According to transition-state theory on HSE06-D3(BJ)//r2SCAN+rVV10 with a ωB97M-V cluster correction, the reaction SiHCl3(g) → SiHCl2* + Cl* (dissociative adsorption; SiHCl2 goes to the As atom and Cl to the Si atom) at the two atoms of one dimer (bare Si and bare As) on otherwise H-covered Si(001)-2×1 (2.36 nm² cell) (remark: r2SCAN+rVV10 missed its lab check on barriers) has a decadic logarithm of the rate per available site in 1/s, from the gas phase over the barrier, at 1 Torr and 400 °C of -3.5, a decadic logarithm of the rate per available site in 1/s, from the gas phase over the barrier, at 1 Torr and 600 °C of -2.3, a decadic logarithm of the rate per available site in 1/s, from the gas phase over the barrier, at 1 Torr and 800 °C of -1.5, a decadic logarithm of the rate per available site in 1/s, from the gas phase over the barrier, at 1 Torr and 1000 °C of -0.9, a log10 of the rate coefficient in s⁻¹ for crossing the barrier out of the adsorbed state at 400 °C of 4.5 and a log10 of the rate coefficient in s⁻¹ for crossing the barrier out of the adsorbed state at 600 °C of 6.2.
At the transition-state theory on HSE06-D3(BJ)//r2SCAN+rVV10 with a ωB97M-V cluster correction level, the etch step (*O)3SiH + HCl(g) → (*O)3SiCl + H2(g) (HCl replacing H) on α-cristobalite SiO2(101) with 4.9 single silanols per nm² (1.63 nm² cell) (remark: r2SCAN+rVV10 missed its lab check on barriers) shows a log base 10 of the number of barrier crossings per second per open site from the gas at 25 °C and 1 Torr of -22.3, a log base 10 of the number of barrier crossings per second per open site from the gas at 250 °C and 1 Torr of -11.6, a log base 10 of the number of barrier crossings per second per open site from the gas at 600 °C and 1 Torr of -5.8, a common logarithm of the rate coefficient in s⁻¹ for crossing the barrier from the adsorbed state at 25 °C of -20.0, a common logarithm of the rate coefficient in s⁻¹ for crossing the barrier from the adsorbed state at 250 °C of -6.2 and a common logarithm of the rate coefficient in s⁻¹ for crossing the barrier from the adsorbed state at 600 °C of 1.2.
At the transition-state theory on rev-vdW-DF2//r2SCAN+rVV10 level, the etch step (*N)2SnF2 + HCl(g) → (*N)SnClF2 + *NH (HCl breaking the Sn-N back bond; once the site has reacted with 1 HF; Sn in place of the reacting Si atom; the site also has a dative bond to *NH2) on β-Si3N4(0001) with surface group densities of 6.0 nm⁻² for NH2 and 6.0 nm⁻² for NH (in-plane cell area of 1.50 nm²) (remark: r2SCAN+rVV10 missed its lab check on barriers; a higher saddle may lie on the way) shows a log base 10 of the number of barrier crossings per second per open site from the gas at 250 °C and 1 Torr of -16.8 and a log base 10 of the number of barrier crossings per second per open site from the gas at 600 °C and 1 Torr of -9.3.
At the transition-state theory on ωB97M-V//r2SCAN+rVV10 level, the reaction AsH3(g) + CH3* → AsH2* + CH4(g) (exchange with a surface group; the molecule's H atom bonds to the surface group's C atom, and the rest of the molecule stays on the surface) at a surface Ga atom at the trench's edge on otherwise clean GaAs(001) with the β2(2×4) reconstruction (neighbouring As site occupied by H, cell area 2.55 nm²) (remark: not checked against measurements) shows a decadic logarithm of the rate per available site in 1/s, from the gas phase over the barrier, at 1 Torr and 400 °C of -5.5, a decadic logarithm of the rate per available site in 1/s, from the gas phase over the barrier, at 1 Torr and 550 °C of -4.1, a decadic logarithm of the rate per available site in 1/s, from the gas phase over the barrier, at 1 Torr and 700 °C of -3.1, a log10 of the rate coefficient in s⁻¹ for crossing the barrier out of the adsorbed state at 400 °C of 0.0, a log10 of the rate coefficient in s⁻¹ for crossing the barrier out of the adsorbed state at 550 °C of 2.1 and a log10 of the rate coefficient in s⁻¹ for crossing the barrier out of the adsorbed state at 700 °C of 3.7.
At the transition-state theory on ωB97M-V//r2SCAN+rVV10 level, the reaction GeH4(g) + Cl* → H* + GeH3Cl(g) (exchange with a surface group; the two bonds swap partners) at a surface Si atom on Cl-terminated Si(001)-(2×1) under −3.0% biaxial strain (surface supercell of 2.22 nm²) (remark: not checked against measurements) shows a decadic logarithm of the rate per available site in 1/s, from the gas phase over the barrier, at 1 Torr and 400 °C of -9.9, a decadic logarithm of the rate per available site in 1/s, from the gas phase over the barrier, at 1 Torr and 600 °C of -6.9, a decadic logarithm of the rate per available site in 1/s, from the gas phase over the barrier, at 1 Torr and 800 °C of -4.9 and a decadic logarithm of the rate per available site in 1/s, from the gas phase over the barrier, at 1 Torr and 1000 °C of -3.6.
At the transition-state theory on ωB97M-V//r2SCAN+rVV10 level, the reaction GeH2(g) + Cl* → GeH2Cl* (insertion in a surface bond) at a surface Ge atom on Cl/Ge(001)-(2×1) (surface supercell of 2.56 nm²) (remark: not checked against measurements; a barrierless path may exist; a lower path may exist) shows a decadic logarithm of the rate per available site in 1/s, from the gas phase over the barrier, at 1 Torr and 300 °C of 4.7, a decadic logarithm of the rate per available site in 1/s, from the gas phase over the barrier, at 1 Torr and 400 °C of 4.2 and a decadic logarithm of the rate per available site in 1/s, from the gas phase over the barrier, at 1 Torr and 500 °C of 3.9.
At the transition-state theory on ωB97M-V//r2SCAN+rVV10 level, the ligand transfer F* + SOCl2 → Cl* + SOFCl, which hands Cl to a top Hf atom (originally bonded to 6 F) on (100) surface of HfF4 (cell area 1.52 nm²) (remark: r2SCAN+rVV10 missed its lab check on barriers; a higher saddle may lie on the way; a lower path may exist; the products lie above the transition state) shows a log10 of the rate in s⁻¹ at which a free site reacts over the barrier with the gas at 1 Torr, 250 °C of 0.0, a log10 of the rate in s⁻¹ at which a free site reacts over the barrier with the gas at 1 Torr, 350 °C of 0.1, a log10 of the unimolecular rate constant in s⁻¹ at 150 °C, adsorbed state to transition state of -2.2, a log10 of the unimolecular rate constant in s⁻¹ at 250 °C, adsorbed state to transition state of 0.8 and a log10 of the unimolecular rate constant in s⁻¹ at 350 °C, adsorbed state to transition state of 2.8.
According to transition-state theory on HSE06-D3(BJ)//r2SCAN+rVV10, the etch step *HfF4 + HCl(g) → *HfF4-Cl + H (on 1 O) (HCl splitting its H-Cl bond) on fluorinated m-HfO2(-111), F areal density 18.3 × 10¹⁴ cm⁻² (initial Hf site coordination: 3 O at 1.96/1.98/2.22 Å + 4 F at 2.01/2.05/2.14/2.34 Å, A_cell = 1.31 nm²) (remark: not checked against measurements; the surface is metastable, as it has a lower form) has a log10 of the rate in s⁻¹ at which a free site reacts over the barrier with the gas at 1 Torr, 25 °C of -10.4, a log10 of the rate in s⁻¹ at which a free site reacts over the barrier with the gas at 1 Torr, 250 °C of -5.1, a log10 of the rate in s⁻¹ at which a free site reacts over the barrier with the gas at 1 Torr, 600 °C of -2.1, a log10 of the unimolecular rate constant in s⁻¹ at 25 °C, adsorbed state to transition state of -6.8, a log10 of the unimolecular rate constant in s⁻¹ at 250 °C, adsorbed state to transition state of 1.3 and a log10 of the unimolecular rate constant in s⁻¹ at 600 °C, adsorbed state to transition state of 5.6.
At the transition-state theory on rev-vdW-DF2//r2SCAN+rVV10 level, the ligand transfer O* + SOCl2 → O-SOCl* + Cl*, which hands Cl to a top In atom (originally bonded to 5 O) on adsorbate-free In2O3(111) (bixbyite) (cell area 1.78 nm²) (remark: not checked against measurements; the barrier may be largely the molecule's release from another site; the ligand ends on another atom) shows a log10 of the rate in s⁻¹ at which a free site reacts over the barrier with the gas at 1 Torr, 150 °C of 3.0, a log10 of the rate in s⁻¹ at which a free site reacts over the barrier with the gas at 1 Torr, 250 °C of 2.6, a log10 of the rate in s⁻¹ at which a free site reacts over the barrier with the gas at 1 Torr, 350 °C of 2.4, a log10 of the unimolecular rate constant in s⁻¹ at 150 °C, adsorbed state to transition state of 5.9, a log10 of the unimolecular rate constant in s⁻¹ at 250 °C, adsorbed state to transition state of 7.2 and a log10 of the unimolecular rate constant in s⁻¹ at 350 °C, adsorbed state to transition state of 8.2.
According to transition-state theory on HSE06-D3(BJ)//r2SCAN+rVV10, the reaction SiH2Cl2(g) → SiH2Cl* + Cl* (dissociative adsorption) at two neighbouring rebonded atoms at a step's foot (bare Ge and bare Ge) on otherwise hydrogen-covered silicon (001)-(2×1) surface with SB steps in the rebonded configuration (surface supercell of 4.73 nm²) (remark: r2SCAN+rVV10 missed its lab check on barriers) has a decadic logarithm of the rate per available site in 1/s, from the gas phase over the barrier, at 1 Torr and 400 °C of 4.0, a decadic logarithm of the rate per available site in 1/s, from the gas phase over the barrier, at 1 Torr and 600 °C of 3.5, a decadic logarithm of the rate per available site in 1/s, from the gas phase over the barrier, at 1 Torr and 800 °C of 3.2, a decadic logarithm of the rate per available site in 1/s, from the gas phase over the barrier, at 1 Torr and 1000 °C of 3.0, a log10 of the rate coefficient in s⁻¹ for crossing the barrier out of the adsorbed state at 400 °C of 10.6 and a log10 of the rate coefficient in s⁻¹ for crossing the barrier out of the adsorbed state at 600 °C of 10.9.
According to transition-state theory on rev-vdW-DF2//r2SCAN+rVV10, the reaction SiH3CH3(g) → SiH2CH3* + H* (dissociative adsorption) at the two atoms of one dimer (bare Si and bare Si) on clean Si(001)-2x1, one subsurface C just under the site (surface supercell of 2.36 nm²) (remark: r2SCAN+rVV10 missed its lab check on barriers) has a decadic logarithm of the rate per available site in 1/s, from the gas phase over the barrier, at 1 Torr and 400 °C of 2.7, a decadic logarithm of the rate per available site in 1/s, from the gas phase over the barrier, at 1 Torr and 600 °C of 2.5, a decadic logarithm of the rate per available site in 1/s, from the gas phase over the barrier, at 1 Torr and 800 °C of 2.5, a decadic logarithm of the rate per available site in 1/s, from the gas phase over the barrier, at 1 Torr and 1000 °C of 2.5, a log10 of the rate coefficient in s⁻¹ for crossing the barrier out of the adsorbed state at 400 °C of 9.1 and a log10 of the rate coefficient in s⁻¹ for crossing the barrier out of the adsorbed state at 600 °C of 9.8.
At the transition-state theory on RPBE//r2SCAN+rVV10 level, the reaction PH3(g) → PH2* + H* (dissociative adsorption; PH2 goes to the Ga atom and H to the P atom) at the two atoms of one dimer (bare Ga and bare P) on bare GaP(001)(2×4) mixed-dimer surface (surface supercell of 2.36 nm²) (remark: r2SCAN+rVV10 missed its lab check on barriers) shows a decadic logarithm of the rate per available site in 1/s, from the gas phase over the barrier, at 1 Torr and 400 °C of -2.4, a decadic logarithm of the rate per available site in 1/s, from the gas phase over the barrier, at 1 Torr and 550 °C of -1.4, a decadic logarithm of the rate per available site in 1/s, from the gas phase over the barrier, at 1 Torr and 700 °C of -0.7, a log10 of the rate coefficient in s⁻¹ for crossing the barrier out of the adsorbed state at 400 °C of 6.0 and a log10 of the rate coefficient in s⁻¹ for crossing the barrier out of the adsorbed state at 550 °C of 7.2.